Within r2SCAN, the (100) surface of HgC4N2H4Br2 [C2/m] (17.9 Å film) is found to have an electron affinity χ of 3.85 eV.
Within PBEsol, the (100) surface of AlCsTe$_2$ [I4/mcm, No. 140] (9.0 Å thick layer) is found to have an electron affinity χ of 2.92 eV.
Within optB86b-vdW, a freestanding sheet of Bi$_2$Sb$_2$Se$_3$Te$_3$ is found to have an electron affinity χ of 5.08 eV.
The (11-20) surface of ZnRbP [P-6m2, No. 187] (12.2 Å thick layer) was studied in PBEsol, where its electron affinity χ equals 2.26 eV.